DFT results

When Mg2ClBr3 (P2/m) is calculated with HSE06@PBE, the calculated VBM–CBM gap is 5.79 eV.
We ran PBEsol on CuNi₂Zn (Fm3̄m) and found that its E_f is -0.12 eV per atom.
When the (11-20) surface of AgRu (P-6m2) (8.1 Å film) is calculated with PBE, the surface formation energy is 1.14 J m-2.
When a neutral Li vacancy (site 2 of 2) in Li3BS3 (Pnma) (28-atom cell) is calculated with PBEsol, the average displacement of first-nearest-neighbor atoms away from the defect site is 0.022 Å and the maximum host-atom displacement is 0.116 Å.